Simulation summary

Calculations on SnSi$_5$C$_6$ in R3 with DFT (PBEsol) yield a formation energy from the elements of -0.05 eV/atom.
Calculations on Ca5RhPd4 in P4/mmm with rev-vdW-DF2 (remark: doubtful: it includes the strain energy of another functional's geometry) yield a formation energy from the elements of -0.62 eV/atom.
Calculations on ZrHfI$_4$Cl$_2$ in C2 with r2SCAN+D3(BJ) yield a formation energy from the elements of -1.56 eV/atom.
Calculations on Pt$_6$FeCr in P4/mmm with MS-PBEl (remark: doubtful: it includes the strain energy of another functional's geometry) yield a formation energy from the elements of -0.30 eV/atom.
Calculations on Ni$_2$Co in Immm with DFT (PBEsol) yield a formation energy from the elements of -0.02 eV/atom.
With SevenNet-0 (machine-learned potential), we obtain for ZnCaCl$_4$ in I4$_1$/a a formation energy from the elements of -1.82 eV/atom.
With r2SCAN+SOC, we obtain for In$_2$Mg$_2$Sr$_2$Ba in R$\bar{3}$m (remark: doubtful: it includes the strain energy of another functional's geometry) a formation energy from the elements of -0.36 eV/atom.
With DFT (PBEsol), we obtain for Fe$_6$MnGe$_6$ in P6/mmm a formation energy from the elements of -0.16 eV/atom.
Calculations on Sn$_2$AlIn$_2$Mg in Ibam with r2SCAN+rVV10 yield a formation energy from the elements of 0.01 eV/atom.
Calculations on Sn$_3$Ge$_3$Se$_4$Te$_2$ in Cm with MS2 (remark: doubtful: it includes the strain energy of another functional's geometry) yield a formation energy from the elements of -0.23 eV/atom.
With rev-vdW-DF2, we obtain for NiRuSc$_2$ in Fm$\bar{3}$m (remark: doubtful: it includes the strain energy of another functional's geometry) a formation energy from the elements of -0.58 eV/atom.
Calculations on Ta4Mo3 in R-3m with SevenNet-l3i5 (machine-learned potential) yield a formation energy from the elements of -0.18 eV/atom.